When ScAgNiGa (space group P-6m2, hexagonal) is calculated with DFT-PBEsol, the volume is 16 Å³ per atom.
We ran vdW-DF on Na2ZnSiSe4 (space group I-4, tetragonal) (at 4 gigapascals) and found that its electron effective mass is 0.23 m₀.